PBE predicts that monoclinic Ca₂La₂S₅ (C2/m, no. 12) has a mean atomic volume of 28.2 Å^3/atom.
PBE predicts that cubic sodium hexafluorotantalate (Fm3̄m, no. 225) has a mean atomic volume of 19.3 Å^3/atom.
r2SCAN gives orthorhombic SrRhO₃ (Pnma, no. 62) a maximum local moment m_max of 0.50 μB, a μ_0M_s of 0.19 T, a magnitude of the spin polarisation P at the Fermi energy of 100 % and a magnetic energy difference ΔE = E_other − E_FM (lowest-energy other order) of 17 meV per magnetic atom.
r²SCAN+U predicts that monoclinic Ag₃Fe₂O₅ (C2/m, no. 12) (remark: the magnetic order is undecided) has a maximum local moment m_max of 4.00 μB, a μ_0M_s of 0.00 T and a magnetic energy difference ΔE = E_other − E_FM (lowest-energy other order) of -17 meV per magnetic atom.